vacancy-compensated Pb-doped Pca2₁ Hf<sub>0.5</sub>Zr<sub>0.5</sub>O<sub>2</sub>, Pb on 3.12% of cation sites and vacancies on 1.56% of O sites, stress-free, one quasi-random Zr16Hf15PbO63 cell, uniform polarization reversal through the tetragonal structure / DFT-LDA (remark: not checked against measurements) / energy barrier to polarisation reversal, ΔE<sub>b</sub>: 57.1 meV per formula unit / ΔE between final and initial polarization states, E<sub>final</sub> − E<sub>initial</sub>, with dopants kept on their original sites: 39.4 meV per formula unit / P<sub>sp</sub> (half the switching charge along c): 51.2 μC/cm²
polar Pca2₁ phase of Hf<sub>0.5</sub>Zr<sub>0.5</sub>O<sub>2</sub> with 25 cat.% Ce, stress-free, one quasi-random Hf12Zr12Ce8O64 cell, uniform polarization reversal with oxygen crossing the cation planes, through Pbcm / DFT-LDA (remark: not checked against measurements) / energy barrier to polarisation reversal, ΔE<sub>b</sub>: 145.8 meV per formula unit / ΔE between final and initial polarization states, E<sub>final</sub> − E<sub>initial</sub>, with dopants kept on their original sites: 2.0 meV per formula unit / P<sub>sp</sub> (half the switching charge along c): 82.1 μC/cm²
wurtzite GaN with La on 16.7% of the cation sites, (0001) film at 0% biaxial strain, one quasi-random Ga40La8N48 cell, uniform polarization reversal through the layered hexagonal structure / r²SCAN (remark: not checked against measurements) / energy barrier to polarisation reversal, ΔE<sub>b</sub>: 434.6 meV per formula unit / ΔE between final and initial polarization states, E<sub>final</sub> − E<sub>initial</sub>, with dopants kept on their original sites: 9.5 meV per formula unit / P<sub>sp</sub> (half the switching charge along c): 119.6 μC/cm²
Zr-doped Pca21 HfO<sub>2</sub>, 50% of cation sites, with (010)-layered dopants occupying adjacent cation planes in sequence, stress-free, Hf16Zr16O64 cell, uniform polarization reversal through the tetragonal structure / GGA-PBEsol (remark: not checked against measurements) / energy barrier to polarisation reversal, ΔE<sub>b</sub>: 59.6 meV per formula unit / ΔE between final and initial polarization states, E<sub>final</sub> − E<sub>initial</sub>, with dopants kept on their original sites: 0.0 meV per formula unit / P<sub>sp</sub> (half the switching charge along c): 54.3 μC/cm²
vacancy-compensated Al-doped Pca2₁ HfO<sub>2</sub>, Al on 6.25% of cation sites and vacancies on 1.56% of O sites, (001) film at +1% biaxial strain, one quasi-random Hf30Al2O63 cell, uniform polarization reversal through the tetragonal structure / r²SCAN (remark: not checked against measurements; the tetragonal structure is no minimum here, so the path may pass by others) / energy barrier to polarisation reversal, ΔE<sub>b</sub>: 38.6 meV per formula unit / ΔE between final and initial polarization states, E<sub>final</sub> − E<sub>initial</sub>, with dopants kept on their original sites: 33.7 meV per formula unit / P<sub>sp</sub> (half the switching charge along c): 37.8 μC/cm²
polar orthorhombic (Pca21) Hf0.5Zr0.5O2 with Gd on 12.5% of the cation sites and Nb on 12.5% of the cation sites, stress-free, one quasi-random Hf12Zr12Gd4Nb4O64 cell, uniform polarization reversal with the polar and spacer layers swapping roles / DFT-LDA (remark: not checked against measurements) / energy barrier to polarisation reversal, ΔE<sub>b</sub>: 31.0 meV per formula unit / ΔE between final and initial polarization states, E<sub>final</sub> − E<sub>initial</sub>, with dopants kept on their original sites: -8.4 meV per formula unit / P<sub>sp</sub> (half the switching charge along c): 55.6 μC/cm²
wurtzite Al<sub>0.75</sub>Sc<sub>0.25</sub>N in which Hf replaces 8.33% of the cations and C replaces 8.33% of the anions, stress-free, one quasi-random Al32Sc12Hf4C4N44 cell, uniform polarization reversal through the layered hexagonal structure / GGA-PBEsol (remark: not checked against measurements) / energy barrier to polarisation reversal, ΔE<sub>b</sub>: 64.4 meV per formula unit / ΔE between final and initial polarization states, E<sub>final</sub> − E<sub>initial</sub>, with dopants kept on their original sites: 17.3 meV per formula unit / P<sub>sp</sub> (half the switching charge along c): 99.6 μC/cm²
w-Ga<sub>0.75</sub>Sc<sub>0.25</sub>N:Gd with Gd at 12.5% of cation sites, stress-free, one quasi-random Ga30Sc12Gd6N48 cell, uniform polarization reversal through the layered hexagonal structure / DFT-LDA (remark: not checked against measurements) / energy barrier to polarisation reversal, ΔE<sub>b</sub>: 179.8 meV per formula unit / ΔE between final and initial polarization states, E<sub>final</sub> − E<sub>initial</sub>, with dopants kept on their original sites: 3.3 meV per formula unit